Computed values

1. Hg₂ZnS₂Se [#107]: r²SCAN volume 20.8 Å³ per atom
2. Co₆AgAl₂ [#69]: PBEsol+DMFT largest lasting moment of a d shell in the paramagnet 0.763 μB, largest instantaneous moment of a d shell 1.573 μB, mass enhancement of the quasiparticles 2.110
3. VRu₂Ga [#123]: MS0 volume 13.3 Å³ per atom
4. La3CuO6 [P2/m]: GGA-PBEsol transverse speed of sound in a polycrystal 2.877 km/s, elastic Debye temperature 393.4 K
5. zinc-blende NbN, at 1.5 gigapascals: rSCAN (remark: doubtful: it includes the strain energy of another functional's geometry) enthalpy relative to the P63/mmc structure 268.8 meV/atom
6. MgLa2O4 [Cmce]: GGA-PBEsol volume 13.5 Å³ per atom
7. In₃S₄ [#227], -2% (001) biaxial strain: GGA-PBEsol (remark: doubtful) energy relative to the unstrained cell 2.946 meV/atom
8. C4H5BrClN3 [P-1]: rVV10 (remark: doubtful) hole mass (harmonic mean over directions) 1.623 m_e
9. ZnCd3TeSe3 [R3m]: GLLB-SC computed smallest direct gap 1.310 eV
10. Ga₂Sc₂Se₃Te₃ [#10]: rVV10 volume 27.4 Å³ per atom
11. Bi2Ge2O7 [Fd-3m], +2.4% uniaxial strain along [001], other dimensions held: GGA-PBEsol electron effective mass 0.57 electron masses
12. Nb₅Se₄ [#87], +1.5% [100] uniaxial strain, lateral dimensions fixed: r²SCAN density of states within about 0.2 eV of the Fermi level 0.507 states/eV per atom, energy relative to the unstrained cell 2.268 meV/atom, uniaxial stress, positive in tension 2.568 GPa
13. Nb₂Mn₃Au [#194]: PET-OMat-S (machine-learned potential) elastic constant C44 64.19 GPa, Poisson's ratio (Hill average) 0.330, longitudinal speed of sound in a polycrystal 5.080 km/s, transverse speed of sound in a polycrystal 2.557 km/s, elastic Debye temperature 350.6 K
14. Ba3FeSn2O9 [P-3m1], at 10 GPa: PBEsol+SOC (remark: doubtful: the smearing may have much effect on the result) largest spin moment on one atom 3.182 μB
15. Nb₆AlSb [#200], in the unit cell of Nb₆AlGa: r²SCAN computed band gap 0.00 eV
16. In₈As₇Sb [#146]: SevenNet-0 (machine-learned potential) volume 27.7 Å³ per atom